Computed values

DD-r2SCANH predicts that AlAsO$_{4}$ (aluminum arsenate) (Cmcm) has a theoretical lowest direct bandgap of 6.982 eV.